DFT results

compound; space group; case; theory; remark; result
2H-MoTe₂; #194; Sc_Mo, substituted fraction x = 1/8; SCAN+rVV10; doubtful: the moment doesn't fit the electron count, so bands are partly filled on this k-mesh; calculated highest occupied to lowest unoccupied eigenvalue gap 0.000 eV
FePd8; I4/mmm; (110) surface, 11.6 Å film; r2SCAN+rVV10; doubtful: it includes the strain energy of another functional's geometry; surface formation energy 2.03 J/m²
Nb2RuCo3; P63/mmc; (10-10) surface, 8.2 Å film; HSE12; doubtful; vacuum work function 3.98 eV
Ca2Cu2PAs; P-6m2; (11-20) surface, 4.1 Å film; HSE06 hybrid DFT; -; valence band maximum below the vacuum level 4.23 eV
Re₂SSe₂Te; #2; atomically thin sheet, 1L; rVV10; doubtful; CBM effective mass 4.82 m₀
Hf₂Mo₂C₃Si; #156; -; LAK; -; DOS within ~0.4 eV of EF 0.411 states/eV per atom
epsilon-FeSi; -; Bi_Si, substituted fraction x = 1/16; PET-OMat-S (machine-learned potential); -; substitution energy E_sub 4.52 eV
PdMoP2; P63/mmc; -; MS0; -; DOS within ~0.4 eV of EF 0.299 states/eV per atom
ramsdellite TiO₂; #62; Ca_Ti, 25% Ca-doped; PBEsol+SOC; -; "net spin magnetic moment per cell 1.999 Bohr magnetons; largest local spin magnetic moment μ_spin 0.858 Bohr magnetons; maximum absolute local orbital moment 0.003 Bohr magnetons"
Hf₅Si₄; #162; Vac_Hf (q = 0) (8-fold site), 54 atoms per supercell; WC; -; DOS within ~0.4 eV of EF 0.472 states/eV per atom
Hf3Zr2C2N3; R3m; -; r2SCAN meta-GGA; -; formation energy -1.65 eV per atom
Fe₂P₂O₇; -; (010)-oriented slab, approximately 12 Å thick, with Sn on the outermost Fe sites; HSE06 hybrid DFT; doubtful; electron affinity (EA) 2.35 eV